Formula, Space group, Case, Functional, Substitutional energy [eV]
La4SnSb2, I-42d, "Ge substituting for Sn, 1 in 4", MACE-MPA-0 (machine-learned potential), -0.1